When AgSnBi (I4mm) is calculated with BEEF-vdW, the density of states within about 0.2 eV of the Fermi energy is 0.463 states/eV per atom. When BaSr2S3 (C2/c) is calculated with PBEsol+SOC, the mean atomic volume is 28.3 A^3/atom. When CaK2I4 (C2/m) (on the lattice of CaTl2I4) is calculated with GGA-PBEsol, the mean distance to the closest neighbouring atom is 3.198 Å and the average of the 8 shortest interatomic distances from the K site is 3.588 Å. When PbSn4S5 (R-3m) is calculated with GGA-PBEsol, the a is 4.082 Å, the lattice parameter c is 50.01 Å, the crystal density is 5.814 g/cm^3, the mean distance to the closest neighbouring atom is 2.878 Å, the shortest Sn–X distance (X in the first shell) is 2.868 Å and the longest center-to-vertex distance in the Sn coordination polyhedron is 2.877 Å. In the lab, PbSn4S5 (montesite) shows a density of 5.66 g/cm³ (natural, massive; species status uncertain). We ran LAK on TaMoN2 (Pmm2) (Pmm2 order with 33% unlike pairs) (remark: doubtful: it includes the strain energy of another functional's geometry) and found that its formation energy per atom is -0.77 eV atom⁻¹. We ran EAM (force field) on Ni5Cu2 (Immm) (remark: without LO-TO splitting) and found that its highest phonon wavenumber at q = 0 (without LO–TO splitting) is 302 1/cm. When NbMo (Pm-3m) (-3% uniaxial strain along [110]) is calculated with r²SCAN, the mean atomic volume is 16.6 A^3/atom. When BaMoS4 (I4_1/a) is calculated with r²SCAN, the electron band mass is 1.21 m₀. We ran MACE-MPA-0 (machine-learned potential) on TaFe4Hg (F-43m) (on the lattice of TaFe4Zn) and found that its bulk modulus is 286 GPa. When WSnS3Se (Pm) is calculated with r²SCAN+rVV10, the mean atomic volume is 22.3 A^3/atom. We ran GLLB-SC on a sheet of Sb2Te3 and found that its calculated lowest direct bandgap is 1.315 eV. When Mg2Y2O5 (P6_3/mmc) is calculated with mTASK, the calculated lowest direct bandgap is 5.686 eV. We ran PBEsol+DMFT on IrNi5 (P-62m) (-0.75% biaxial strain in the (0001) plane) and found that its largest long-lived d-shell local moment in the paramagnetic state is 0.280 μB, its largest instantaneous d-electron local moment is 1.061 μB and its quasi-particle mass in units of the bare band mass is 1.736. We ran HSE06 on stannite Cu2CdSiTe4 (I-42m) (-1.5% biaxial strain in the (100) plane) and found that its mean atomic volume is 27.9 A^3/atom. When C28H30O2S2 (P-1) (at 4 GPa) is calculated with LDA, the electron band mass is 1.11 m₀. When ordered Sc2Zn0.5Cd0.5Ga (P4/mmm) is calculated with r²SCAN, the mean atomic volume is 19.4 A^3/atom.